Computed values

Q: What does rev-vdW-DF2 on r2SCAN+rVV10 geometries give for one triplet O2 molecule in non-crystalline Al₂SiO₅ (most favorable site in one cell, center to nearest glass atom 2.72 Å before insertion, shortest contact after insertion 2.67 Å for O–Al) (remark: not checked against measurements; a learned potential made the glass; the search can miss sites where the gas takes an electron or reacts)?
A: The binding energy of the dissolved species in the host (free gas as zero, negative if bound) is -0.22 eV.

Task: estimate the DFT-PBEsol result for the band of the antisymmetric deformation of CH3 bonded to C (2 modes per cell) at the reacting site after the step EtSH → SEt* + H* (EtSH dissociates at a bond to H) on bare molybdenum (110) substrate (simulation cell of 1.1 nm²) (remark: such values missed their lab check in r2SCAN+rVV10; the product may have lower forms).
Answer: harmonic freq. (intensity-weighted avg.) 1412 cm-1